{"compound": "Fe1 Mg5 Pd4", "space_group": "P4/mmm, No. 123", "method": "rMGGAC", "remark": "doubtful", "average DOS within approximately ±0.2 eV of the Fermi level [states/eV per atom]": 0.369}
{"compound": "Al1 Hf2 Zn1", "space_group": "Amm2, No. 38", "method": "HSE", "average DOS within approximately ±0.2 eV of the Fermi level [states/eV per atom]": 0.483, "mean magnitude of the group velocity on the Fermi surface [10⁵ m/s]": 5.897}
{"compound": "Fe1 Mn3 Ni3", "space_group": "R3m, No. 160", "system": "uniaxially strained by +1.6% along [0001]", "method": "GGA-PBEsol", "average DOS within approximately ±0.2 eV of the Fermi level [states/eV per atom]": 1.539, "energy relative to the unstrained structure [meV atom⁻¹]": 3.769, "σ (uniaxial, tension positive) [GPa]": 7.115}
{"compound": "Hf3S4SeTe", "space_group": "P3m1", "system": "+1.6% biaxial strain in the (0001) plane, other dimensions held", "method": "r2SCAN+D3(BJ)", "average DOS within approximately ±0.2 eV of the Fermi level [states/eV per atom]": 0.191, "energy relative to the unstrained structure [meV atom⁻¹]": 4.580, "average in-plane stress (σxx + σyy)/2 (tensile > 0) [GPa]": 2.163}
{"compound": "C1 Ga2 Ir2 Ni4", "space_group": "P4/mmm, No. 123", "method": "GGA-PBEsol", "average DOS within approximately ±0.2 eV of the Fermi level [states/eV per atom]": 0.255}
{"compound": "Al1 Hf2 Nb1", "space_group": "Cmcm, No. 63", "system": "uniaxially strained by -2% along [001]", "method": "TASK", "average DOS within approximately ±0.2 eV of the Fermi level [states/eV per atom]": 0.697}
{"compound": "Pt3TeSe3S2", "space_group": "Cm", "method": "OFR2", "average DOS within approximately ±0.2 eV of the Fermi level [states/eV per atom]": 0.174}
{"compound": "S3 Se3 Sn1 Ti2", "space_group": "P3m1, No. 156", "system": "uniaxially strained by -1.5% along [1-100]", "method": "BEEF-vdW", "average DOS within approximately ±0.2 eV of the Fermi level [states/eV per atom]": 0.197, "energy relative to the unstrained structure [meV atom⁻¹]": 1.786, "σ (uniaxial, tension positive) [GPa]": -1.496}